Computed values

formula	symmetry	system	theory	remark	result
BiScF6 (bismuth scandium fluoride)	R-3	-	GGA-PBEsol	-	Voigt–Reuss–Hill shear modulus 14.08 GPa; VRH-averaged elastic modulus E 26.26 GPa; C11 26.31 GPa; C12 -13.80 GPa; C13 5.81 GPa
Ag2SrO2 (silver strontium oxide)	C2/c	-	AM05	-	CBM effective mass 1.07 m_e
Cs4Sn3PbSb4	P3m1	-0.8% biaxial strain in the (10-10) plane	r²SCAN	-	strain energy 0.592 meV atom⁻¹; mean in-plane stress (negative in compression) -0.280 GPa
SrCaBr2	R-3m	+3% uniaxial strain along [1-100]	optB86b-vdW	-	N(E) within ~0.2 eV of EF 0.616 states/eV per atom; mean Fermi velocity ⟨vF⟩ 3.270 10⁵ m/s
CuF2	Cmce	-	r2SCAN+D3(BJ)	doubtful: two programs disagree under rVV10	b-axis lattice constant 5.567 Å
PtAg8 intermetallic	I4/mmm	-	r2SCAN-L	-	cell volume per atom 17.4 Å³/atom
Y2PdAg intermetallic	P4/mmm	+2% biaxial (110) strain at constant perpendicular cell length	r²SCAN	without LO-TO splitting	maximum zone-center phonon frequency (no LO-TO splitting) 160 1/cm
Hf2RhAu3 intermetallic	P4mm	-	MACE-MPA-0 (machine-learned potential)	-	formation enthalpy -0.68 eV atom⁻¹
InGa2P3 (indium gallium phosphide)	I-4m2	ε_biax = -1.2% in the (001) plane	r²SCAN	-	strain energy 2.703 meV atom⁻¹; mean in-plane stress (negative in compression) -1.594 GPa
Au5SiSb	P4/mmm	-	vdW-DF2	-	formation enthalpy 0.09 eV atom⁻¹
MgSc2Al intermetallic	Fm-3m	-	rSCAN	-	cell volume per atom 20.8 Å³/atom
Zn2Si (zinc silicide)	Fm-3m	ε_biax = +2% in the (001) plane	HSE12s	-	lowest ω_opt(Γ) (< 0 if imaginary) 128.3 1/cm
As2BrHSr4	R-3m	-	rSCAN	-	cell volume per atom 30.3 Å³/atom
Sc6Co4NiPd	I4/mmm	-	r²SCAN	-	cell volume per atom 16.0 Å³/atom
GeHgLi2S2Te2	C2	-	HSE	doubtful	hole effective mass mh* harmonically averaged over directions 0.449 m_e
VNi2Pd intermetallic	P4/mmm	-	PET-OMat-S (machine-learned potential)	-	frequency of the highest optical mode at Γ in the computed cell 261.7 1/cm; mixing enthalpy with respect to Pm-3m VPd3 and Pm-3m VNi3 39.44 meV atom⁻¹
TiSe2	Pbcn	-	rev-vdW-DF2	doubtful	N(E) within ~0.4 eV of EF 0.429 states/eV per atom
Ge3Hg4Si	R3m	-	MS0	-	cell volume per atom 26.0 Å³/atom
Sc4AuIn3 intermetallic	P4/mmm	-	r²SCAN	-	cell volume per atom 21.4 Å³/atom
LiBaN (lithium barium nitride)	P4_2/mmc	-	r²SCAN	-	formation enthalpy -0.54 eV atom⁻¹
ZrGa2Al3	P-4m2	-	TM	-	formation enthalpy -0.27 eV atom⁻¹
Sr2Fe2OSe2F2	I4/mmm	-	r²SCAN	-	a 4.073 Å; unit cell dimension c 18.73 Å; crystal density 5.334 g/cc; average nearest-neighbor distance ⟨dNN⟩ 2.383 Å; d_min(Sr–first shell) 2.478 Å; maximum distance from Sr to its first-shell neighbors 2.478 Å
Nb2AuC (niobium gold carbide)	R-3m	ε_biax = +1.5% in the (10-10) plane	r2SCAN+D3(BJ)-ATM+SOC	-	N(E) within ~0.2 eV of EF 0.499 states/eV per atom; mean Fermi velocity ⟨vF⟩ 4.840 10⁵ m/s; strain energy 7.347 meV atom⁻¹; mean in-plane stress (negative in compression) 5.258 GPa
Ru2PdPtO8	Immm	-	GGA-PBEsol	-	N(E) within ~0.4 eV of EF 0.603 states/eV per atom
Ti2TaNbC4 (titanium tantalum niobium carbide)	P2/m	-	r²SCAN	-	formation enthalpy -0.93 eV atom⁻¹
CuAu2InSb2	P-4m2	-	TPSS	-	N(E) within ~0.2 eV of EF 0.334 states/eV per atom
WMoO6	R3m	+2% uniaxial strain along [0001], other dimensions held	HSE	-	computed Eg (direct) 3.602 eV; strain energy 3.409 meV atom⁻¹; uniaxial stress (tension positive) 3.813 GPa
HNbSe2	R3m	lattice fixed to that of NbS2H	LDA	-	computed Eg (direct) 1.664 eV
Y2GaAg intermetallic	Fm-3m	-	r2SCAN+SOC	-	cell volume per atom 23.4 Å³/atom
TaNb2W2Mo intermetallic	Cmmm	-	GAM	-	cell volume per atom 16.9 Å³/atom
V3MoW intermetallic	Cmcm	-	PET-OMAD-S (machine-learned potential)	-	B0 210 GPa
ZrPd2Au	I4/mmm	at 5 GPa	GGA-PBEsol	-	N(E) within ~0.2 eV of EF 0.318 states/eV per atom; mean Fermi velocity ⟨vF⟩ 5.995 10⁵ m/s